Task: estimate the r²SCAN+U result for BaSrLaWO$_{6}$ (space group P$\bar{1}$).
Answer: paramagnetic Curie temperature θ$_{p}$ 6.8 K

Q: What does r2SCAN give for ScRh$_{3}$Al$_{2}$ (space group P$\bar{3}$m1)?
A: The real part of the dielectric function at 633 nm is -2.3 and the imaginary relative permittivity (2nk) at 633 nm is 20.

Q: What does r2SCAN give for Y$_{2}$PtSi$_{3}$ (space group P6/mmm)?
A: The plasma frequency is 3.40 eV, the square root of the mean-square Fermi velocity is 4.91 ×10⁵ m/s, the ρ$_{0λ}$ product is 21.8 ×10⁻¹⁶ Ω m², the minimum plasma frequency is 3.27 eV, the largest principal plasma frequency is 3.65 eV and the electrical resistivity times electron mean free path (ρ·λ) for transport along the best axis is 18.8 ×10⁻¹⁶ Ω m².

Task: estimate the r2SCAN result for Cr$_{3}$Mn (space group P4/mmm).
Answer: logarithmic volume derivative of the magnetic moment 1.60 and bulk modulus 64.1 GPa

Task: estimate the r²SCAN+rVV10 shifted to the HSE06 gap result for Na$_{6}$SnI$_{8}$ (space group Fm$\bar{3}$m).
Answer: photon energy hν at the 10 per micron onset of direct absorption 3.67 eV, 589 nm absorption coefficient due to k-conserving transitions 0.00 per μm and ideal PCE at 0.5 μm absorber thickness (direct transitions only) 0.9 %

Task: estimate the r²SCAN+rVV10 shifted to the HSE06 gap result for K$_{3}$Er$_{3}$ZrSe$_{8}$ (space group R$\bar{3}$m).
Answer: static refractive index n(0) 2.37, optical permittivity ε$_{opt}$ 5.63, real part of the complex refractive index at 589 nm 2.62, long-wavelength birefringence 0.202, birefringence at 589 nm 0.349 and photon energy hν at the 1 per micron onset of direct absorption 2.32 eV

Task: estimate the HSE06 result for SiO$_{2}$ (space group C222$_{1}$).
Answer: calculated band gap E$_{g}$ 7.5 eV
Experiment gives SiO2 (phase not stated) a band gap of 9.0 eV (300 K).

Task: estimate the r²SCAN+rVV10 result for Rb$_{2}$OsCl$_{4}$F$_{2}$ (space group I4/mmm).
Answer: average Bader charge of Rb 0.88 e, average Bader charge of Os 1.82 e, average Bader charge of Cl -0.57 e and average Bader charge of F -0.65 e